Calculated properties

At the PBEsol on r²SCAN+rVV10 geometries level, a Ruddlesden-Popper Sr4Ti3O10 supercell (2 f.u.) in which Pb replaces 1 of the Sr atoms (at zero stress, P1 phase, undistorted RP axes with a ≤ b) (remark: not checked against measurements) shows a mean Born effective charge of Ti along a of 7.15 e, a mean Born effective charge of Ti along b of 7.00 e, a mean Born effective charge of Ti along c of 6.36 e, a mean Born effective charge of O along a of -3.19 e, a mean Born effective charge of O along b of -3.14 e and a mean Born effective charge of O along c of -3.03 e.
According to PBEsol on r²SCAN+rVV10 geometries, anatase TiO2 with 1 Sb for Ti and 1 N for O in 16 formula units (lowest arrangement found, stress-free, space group Pm, the ideal anatase cell's axes a ≤ b) (remark: not checked against measurements) has a mean Born effective charge of Ti along a of 6.35 e, a mean Born effective charge of Ti along b of 6.38 e, a mean Born effective charge of Ti along c of 5.66 e, a mean Born effective charge of Sb along a of 5.70 e, a mean Born effective charge of Sb along b of 5.81 e and a mean Born effective charge of Sb along c of 5.25 e.
According to PBEsol on r²SCAN+rVV10 geometries, a rutile TiO2/ZrO2 (101) superlattice (3 cation planes alternating with 1, zero external stress, symmetry P21/c, a, b, c directions of undistorted rutile) (remark: not checked against measurements; the rutile cell can't hold a distortion that may lower it) has a mean Born effective charge of Ti along a of 5.98 e, a mean Born effective charge of Ti along b of 6.25 e, a mean Born effective charge of Ti along c of 6.97 e, a mean Born effective charge of Zr along a of 5.65 e, a mean Born effective charge of Zr along b of 5.62 e and a mean Born effective charge of Zr along c of 7.74 e.